## Ru4Co, (0001) film, about 11 Å thick ({111} on the underlying cubic axes)
MS-B86bl results
mean density of states in a window of roughly ±0.2 eV centred on EF: 1.288 states/eV per atom
DOS spin polarization near EF: 3.18 %
largest on-site spin moment: 1.724 μB

## tetragonal MgHgZn2S4 in I-42m, substitutional Sb on the S site, 1 out of 16
HSE06 results
theoretical max. energy gap near EF: 1.236 eV
theoretical electronic gap between occupied and empty levels: 0.000 eV

## CrB-type SrGe, substitutional Ca on the Sr site, 1 out of 16
LDA results
mean density of states in a window of roughly ±0.4 eV centred on EF: 0.392 states/eV per atom

## monoclinic Sc6Ru5Sn in C2/m, substitutional Lu on the Sc site (9-fold site), 1 out of 12
HSE06 results
substitution energy: 0.52 eV

## Ca2MnBr6, neutral Mn-on-Ca antisite in a sheet, supercell of 27 atoms
HSE12s results
conduction band minimum below the vacuum level: 2.58 eV

## tetragonal Ti5Nb2Au in I4/mmm, neutral missing Ti atom (next to 2 Au, 4 Nb and 2 Ti), supercell of 32 atoms
PBEsol results
mean density of states in a window of roughly ±0.4 eV centred on EF: 1.373 states/eV per atom

## monoclinic CaMgCu in P21/c
PET-MAD-S 1.6 (machine-learned potential) results
remark: without LO-TO splitting
highest optical phonon frequency at Γ: 234 1/cm

## monoclinic NbW2S4Te2 in Cm, isolated sheet, 2 monolayers
r2SCAN+rVV10 results
mean NN distance: 2.486 angstrom
distance between the outermost atomic planes: 10.16 angstrom
average interlayer distance d: 6.492 angstrom

## MgSc4Ag in P4/mmm, (110) surface, 9.2 Å film
r2SCAN results
mean NN distance: 2.995 angstrom
slab thickness between the outermost nuclei: 6.752 angstrom
shortest interatomic distance: 2.856 angstrom

## triclinic Ga2AlPSb2 in P1, neutral missing Ga atom (site 3 of 4), 36-atom cell, chemical potentials of the pure elements
r2SCAN results
formation energy E_f: 2.80 eV

## orthorhombic Cs2CaClI3 in Immm, (010)-oriented surface, 9.1 Å thick film
vdW-DF-C09 results
remark: doubtful: it includes the strain energy of another functional's geometry
specific surface energy: 0.27 J/m2

## orthorhombic In2Al2P3As in Cmm2, substitutional Fe on the Al site, 1 out of 8
r2SCAN+rVV10 results
theoretical max. energy gap near EF: 0.634 eV
theoretical electronic gap between occupied and empty levels: 0.634 eV